SCAN gives WMo3Nb2 (space group P3m1) (remark: doubtful: it includes the strain energy of another functional's geometry) an energy of mixing from NbMo2 and NbW2 in the P-3m1 structure of -1.032 meV/atom.